Simulation summary

* Ag<sub>2</sub>CuSb [P4/mmm]: r2SCAN meta-GGA nearest-neighbour Ag–Ag distance 2.87 Å, distance between the nearest copper and antimony atoms 2.87 Å
* Co<sub>2</sub>AlSi [P4/mmm]: r2SCAN meta-GGA distance between the nearest cobalt and silicon atoms 2.36 Å, distance between the nearest cobalt and aluminum atoms 2.48 Å
* Cs<sub>2</sub>KAcCl<sub>6</sub> [P2<sub>1</sub>/c]: r2SCAN+rVV10 distance between the nearest actinium and chlorine atoms 2.86 Å, distance between the nearest potassium and chlorine atoms 3.02 Å, distance between the nearest cesium and chlorine atoms 3.46 Å
* Pu2Br4F [R-3m]: r2SCAN+rVV10 distance between the nearest plutonium and fluorine atoms 2.25 Å, distance between the nearest plutonium and bromine atoms 3.07 Å
* La<sub>2</sub>Rh<sub>3</sub>Sb<sub>2</sub> [I2<sub>1</sub>3]: r2SCAN meta-GGA distance between the nearest rhodium and antimony atoms 2.60 Å, distance between the nearest lanthanum and rhodium atoms 2.86 Å
* NbRhSb [F-43m]: r2SCAN meta-GGA distance between the nearest niobium and rhodium atoms 2.68 Å, distance between the nearest rhodium and antimony atoms 2.68 Å
* Mg12RuZn6 [R-3]: r2SCAN meta-GGA distance between the nearest ruthenium and zinc atoms 2.68 Å, distance between the nearest magnesium and ruthenium atoms 2.77 Å, distance between the nearest magnesium and zinc atoms 2.77 Å
* CaPb2US6 [No. 14]: r2SCAN+rVV10 distance between the nearest uranium and sulfur atoms 2.55 Å, distance between the nearest calcium and sulfur atoms 2.77 Å, distance between the nearest lead and sulfur atoms 2.82 Å